amorphous SiO2 with 4.1 OH per nm², reaction O-[C4H12NSi]* + RuCp2 → O-Ru(C5H5)* + [C4H12NSi]C5H5 (RuCp2 = bis(cyclopentadienyl)ruthenium) at a full inhibitor layer of bis(dimethylamino)dimethylsilane (bound by SiMe2(NMe2)2 + H* → SiC4H12N* + C2H7N; 2.1 per nm²), less one molecule per cell,, 1.45 nm² cell by optB88-vdW//r²SCAN+rVV10 (remark: not checked against measurements; a higher saddle may lie on the way; from a constrained structure, not a true saddle; one patch of a glass that a learned potential made; the reference layer relaxed to a lower form; the slab has a lower form) -> ΔE$_{TS}$ (vs. separated reactants) 2.69 eV, activation energy E$_{a}$ referenced to the adsorbed state 3.64 eV